Ni₃CoSi₈ (space group C2/m) / revPBE / D(E) averaged from about 0.4 eV below to about 0.4 eV above EF 0.208 states/eV per atom
MoTaNb₂P₄ (space group P6̄m2), using the W₂TaMoP₄ cell parameters / revPBE / D(E) averaged from about 0.4 eV below to about 0.4 eV above EF 0.324 states/eV per atom
BiAu (space group P3m1), using the AuIn cell parameters / revTPSS / D(E) averaged from about 0.4 eV below to about 0.4 eV above EF 0.458 states/eV per atom
MoSn4S10 (space group P-3m1) / PBEsol / D(E) averaged from about 0.4 eV below to about 0.4 eV above EF 0.230 states/eV per atom
Ba2LaFe3O9 (space group P-3m1), at 10 GPa / PBE / D(E) averaged from about 0.4 eV below to about 0.4 eV above EF 0.288 states/eV per atom / DOS spin polarization near EF -45.64 % / max. atomic spin moment ms 2.755 Bohr magnetons
Ti4CoNi3Si4 (space group Pm), -1% biaxial strain in the (001) plane / SCAN / D(E) averaged from about 0.4 eV below to about 0.4 eV above EF 0.557 states/eV per atom
Mo₂WNbS₈ (space group Cm) / PBE+D3(BJ) (remark: doubtful: the average over energy may be far from the value at the Fermi level itself, and can even change the other way) / D(E) averaged from about 0.4 eV below to about 0.4 eV above EF 0.239 states/eV per atom
In₂Pd₈Se (space group P4/mmm), strained +2.25% in shear between [100] and [001] / optB88-vdW / D(E) averaged from about 0.4 eV below to about 0.4 eV above EF 0.346 states/eV per atom
HfMoSi (space group Pnma) / PBE / D(E) averaged from about 0.4 eV below to about 0.4 eV above EF 0.436 states/eV per atom
TaHfN (space group Pm), Pm-ordered, unlike-pair fraction 50% / optB88-vdW / D(E) averaged from about 0.4 eV below to about 0.4 eV above EF 0.369 states/eV per atom
NbW3S8 (space group Pmm2), +1% biaxial strain in the (010) plane, other dimensions held / GFN1-xTB (tight binding) / D(E) averaged from about 0.4 eV below to about 0.4 eV above EF 0.316 states/eV per atom / strain energy 2.423 meV per atom / mean biaxial stress (tension positive) 2.030 GPa
GaInBSb₃ (space group Cm), +2% [010] uniaxial strain / PBE+D3(BJ) / D(E) averaged from about 0.4 eV below to about 0.4 eV above EF 0.109 states/eV per atom
Re4S5Se3 (space group Pm) / vdW-DF-cx / D(E) averaged from about 0.4 eV below to about 0.4 eV above EF 0.289 states/eV per atom
ReMo₂TiS₈ (space group P6̄m2) / optB88-vdW (remark: doubtful) / D(E) averaged from about 0.4 eV below to about 0.4 eV above EF 0.297 states/eV per atom
HfMg₁₄Li (space group Amm2) / revPBE / D(E) averaged from about 0.4 eV below to about 0.4 eV above EF 0.481 states/eV per atom
Mo₂WZr₃N₆ (space group P3m1) / r2SCAN / D(E) averaged from about 0.4 eV below to about 0.4 eV above EF 0.425 states/eV per atom